DFT results

UNi<sub>2</sub>As<sub>2</sub> [P4/nmm, #129], (100) facet, 8.3-Å-thick slab | LDA (remark: doubtful: it includes the strain energy of another functional's geometry) | surface energy γ 1.29 J m-2
inverse spinel NiFe<sub>2</sub>O<sub>4</sub> [Imma, #74], Va<sub>O</sub>[0] defect (next to 2 Fe and 2 Ni), 28 atoms/cell | HSE06 | computed gap between the highest occupied and lowest unoccupied levels 0.899 eV | net spin magnetization integrated over the cell 46 μ_B | largest local spin magnetic moment μ<sub>spin</sub> 4.214 μ_B
Lu<sub>3</sub>HfN<sub>4</sub> [Cmmm, #65] | PBEsol | atomic volume 12.5 Å^3/atom
Ti<sub>6</sub>Cu<sub>5</sub>Al [P4mm, #99], Va<sub>Cu</sub>[0] defect (site 1 of 5), 48-site supercell, all Δμ = 0 relative to the elemental phases | N12 (remark: doubtful: it includes the strain energy of another functional's geometry) | energy of formation 1.24 eV
Pd<sub>2</sub>SnSe<sub>3</sub> [P-3m1, #164] | PBEsol | near-Fermi-level density of states (DOS, window half-width ≈ 0.4 eV) 0.494 states/eV per atom | Voigt–Reuss–Hill shear modulus 24.18 GPa | Hill-averaged Young's modulus 64.75 GPa | elastic constant C<sub>11</sub> 100.9 GPa | elastic constant C<sub>12</sub> 53.58 GPa | elastic constant C<sub>13</sub> 53.52 GPa
MAX-phase V<sub>2</sub>GaC, (10-10) facet, 10.0-Å-thick slab | HSE06 | computed band-gap energy 0.00 eV
Ca<sub>2</sub>PdAu<sub>3</sub>In<sub>2</sub> [P3m1, #156] | WC | near-Fermi-level density of states (DOS, window half-width ≈ 0.4 eV) 0.432 states/eV per atom
Co4ZnGa3 [P4/mmm], neutral Co vacancy (next to 4 Ga and 4 Zn), 32-atom cell, from the pure elements | r2SCAN (remark: doubtful: it includes the strain energy of another functional's geometry) | energy of formation 0.18 eV
V<sub>11</sub>Mo [Immm, #71], (001) facet, 12.6-Å-thick slab | PBEsol | computed band-gap energy 0.00 eV
SrGeOSe<sub>2</sub> [P2<sub>1</sub>2<sub>1</sub>2<sub>1</sub>, #19], Ca<sub>Sr</sub> defect, on 1 of 8 sublattice sites | PBEsol | ΔE<sub>sub</sub> 0.28 eV
CdI2-type SiS<sub>2</sub> [P-3m1, #164], Fe<sub>Si</sub> defect, on 1 of 9 sublattice sites | rVV10 | net spin magnetization integrated over the cell 2 μ_B | largest local spin magnetic moment μ<sub>spin</sub> 1.730 μ_B
Sc<sub>5</sub>Sn<sub>3</sub> [P6<sub>3</sub>/mcm, #193], H<sub>i</sub>[0] defect, supercell of 32 atoms, under tin-rich conditions | PET-MAD-S 1.6 (machine-learned potential) | energy of formation -0.55 eV
corundum-type V<sub>2</sub>O<sub>3</sub> [R-3c, #167], (10-11) facet, 6.0-Å-thick slab | PBEsol | vacuum work function 3.93 eV [observed: V2O3 (R-3c): work function 4.9 eV (photoemission spectroscopy)]
Pd<sub>5</sub>Se<sub>8</sub> [I-4m2, #119], Pd<sub>Se</sub>[0] defect (3-fold site), 26 atoms/cell | PBEsol | near-Fermi-level density of states (DOS, window half-width ≈ 0.4 eV) 0.463 states/eV per atom
AuZnGe [F-43m, #216], Ag<sub>Au</sub> defect, on 1 of 8 sublattice sites | HSE06 | near-Fermi-level density of states (DOS, window half-width ≈ 0.4 eV) 0.246 states/eV per atom
U3Cu4Ge4 [C2/m], Pb substituting for Ge (6-fold site), 1 in 12 | v2-sregTM | near-Fermi-level density of states (DOS, window half-width ≈ 0.4 eV) 0.892 states/eV per atom | electron spin polarization in an energy window around E<sub>F</sub> 68.13 % | net spin magnetization integrated over the cell 22.44 μ_B | largest local spin magnetic moment μ<sub>spin</sub> 2.350 μ_B
SrVAlS4 [P4/nbm] | vdW-DF | formation energy per atom -1.58 eV per atom
Ti2Pd2Sn [R-3m], (10-11) surface, 11.1 Å film | HSE06 | vacuum work function 3.85 eV
MgZnGeSi<sub>2</sub>O<sub>8</sub> [Cm, #8] | PBEsol | formation energy per atom -2.32 eV per atom
Hf<sub>3</sub>NiGe<sub>2</sub> [Pnma, #62], (001) facet, 10.2-Å-thick slab | r2SCAN+rVV10 | near-Fermi-level density of states (DOS, window half-width ≈ 0.2 eV) 0.612 states/eV per atom
Si<sub>4</sub>CGe<sub>3</sub> [P3m1, #156], (11-20) facet, 5.5-Å-thick slab | PBEsol | surface energy γ 0.68 J m-2
TlI3 [Pnma] | HSE06 | computed direct gap E<sub>g</sub>,dir 2.647 eV
Sr2Au2PAs [P-6m2], (11-20) surface, 8.8 Å film | r2SCAN+SOC | conduction band minimum below the vacuum level 3.09 eV
SrMg<sub>2</sub>Zn<sub>2</sub> [I4/mmm, #139], (100) facet, 8.8-Å-thick slab | optB88-vdW | computed band-gap energy 0.00 eV
CuBSSe [Cc, #9], (010) facet, 10.8-Å-thick slab | HSE06 | computed direct gap E<sub>g</sub>,dir 2.339 eV
CaEuPBr [P2/m] | MS-PBEl | net magnetic moment μ 1.75 μ_B/atom
La2Ni2AsP [P-6m2], neutral Ni vacancy (next to 3 P), 24-atom cell | TASK | near-Fermi-level density of states (DOS, window half-width ≈ 0.4 eV) 0.376 states/eV per atom
CsBrClF [P6<sub>3</sub>mc, #186] | HSE06 | computed band-gap energy 4.31 eV
Ag<sub>5</sub>Al<sub>6</sub> [C2/m, #12], (001) facet, 13.3-Å-thick slab | PBEsol | surface energy γ 1.24 J m-2
La<sub>4</sub>IrSe<sub>2</sub>S [P2/m, #10], S<sub>Se</sub>[0] defect (site 2 of 2), 32-site supercell, all Δμ = 0 relative to the elemental phases | BLYP (remark: doubtful: it includes the strain energy of another functional's geometry) | energy of formation -0.32 eV
Sr<sub>2</sub>AlGeP [P2<sub>1</sub>/m, #11], (010) facet, 16.9-Å-thick slab | LDA | ionization potential 3.21 eV
β-K2SO4-type Ba<sub>2</sub>SiO<sub>4</sub> | r2SCAN | formation energy per atom -3.26 eV per atom [observed: formation enthalpy -2284.9 kJ/mol (298 K)]